With DFT (PBEsol), we obtain for the band of the Si-O stretch of OH bonded to Si (mixed with the motion of the slab's own bonds; the higher in wavenumber of 2 such; 2 modes per cell) at the reacting site after the step O-SiMe3* + HfCl4 → O-HfCl3* + SiMe3Cl (earlier: SiMe3(NMe2) binds at O-H and loses NMe2 as HNMe2) on α-cristobalite SiO<sub>2</sub>(101) with a single-silanol density of 4.9 nm⁻² (cell area 1.6 nm²) (remark: the product may have lower forms) a d<sub>avg</sub> of the bonds involved in the stretching mode of 1.624 angstrom.